First-principles data

r2SCAN predicts that Ru₄Mn₂BaO₁₁ [C2/c, no. 15] has a D_calc of 6.78 g/cm^3, an energy relative to the most stable decomposition products of 24 meV atom⁻¹ and a cohesive energy (E_coh) of 5.25 eV per atom. r²SCAN+rVV10 gives Ge₂TeS₂ [Cc, no. 9] a D_calc of 3.44 g/cm^3, an energy relative to the most stable decomposition products of 159 meV atom⁻¹ and a cohesive energy (E_coh) of 3.46 eV per atom. r2SCAN gives Mg₂Y₂La [I4/mmm, no. 139] a D_calc of 3.97 g/cm^3, an energy relative to the most stable decomposition products of 18 meV atom⁻¹, a cohesive energy (E_coh) of 3.20 eV per atom and an electronic density of states at the Fermi level N(E_F) of 0.98 per eV per atom. r2SCAN gives PbTi2O6 [P-31m] a D_calc of 6.45 g/cm^3, an energy relative to the most stable decomposition products of 19 meV atom⁻¹ and a cohesive energy (E_coh) of 5.77 eV per atom. r2SCAN predicts that Mn₃NbTi₃ [P6̄m2, no. 187] has a D_calc of 6.26 g/cm^3, an energy relative to the most stable decomposition products of 38 meV atom⁻¹, a cohesive energy (E_coh) of 4.38 eV per atom and an electronic density of states at the Fermi level N(E_F) of 0.86 per eV per atom. r2SCAN predicts that GaNiY₂Si₅ [Amm2, no. 38] has a D_calc of 4.59 g/cm^3, an energy relative to the most stable decomposition products of 136 meV atom⁻¹, a cohesive energy (E_coh) of 4.84 eV per atom and an electronic density of states at the Fermi level N(E_F) of 0.37 per eV per atom. r2SCAN gives BiAuPd₄ [C2/m, no. 12] a D_calc of 13.61 g/cm^3, a cohesive energy (E_coh) of 3.86 eV per atom and an electronic density of states at the Fermi level N(E_F) of 0.44 per eV per atom. r2SCAN gives AgLi₅ [C2/m, no. 12] a D_calc of 2.22 g/cm^3, an energy relative to the most stable decomposition products of 4 meV atom⁻¹, a cohesive energy (E_coh) of 1.87 eV per atom and an electronic density of states at the Fermi level N(E_F) of 0.40 per eV per atom. r2SCAN gives CuTl₂AsO₄ [P2₁, no. 4] a D_calc of 7.34 g/cm^3, an energy relative to the most stable decomposition products of 34 meV atom⁻¹ and a cohesive energy (E_coh) of 3.85 eV per atom. r²SCAN+rVV10 gives Cu2MgSiTe3Se [Cm] a D_calc of 5.14 g/cm^3, an energy relative to the most stable decomposition products of 69 meV atom⁻¹ and a cohesive energy (E_coh) of 3.51 eV per atom. PBEsol gives Ni3Al7 [Im-3m] a D_calc of 4.22 g/cm^3, an energy relative to the most stable decomposition products of 18 meV atom⁻¹ and an electronic density of states at the Fermi level N(E_F) of 0.28 per eV per atom. r²SCAN+rVV10 gives RbSH [P21/m] a D_calc of 2.56 g/cm^3, an energy relative to the most stable decomposition products of 13 meV atom⁻¹ and a cohesive energy (E_coh) of 3.00 eV per atom.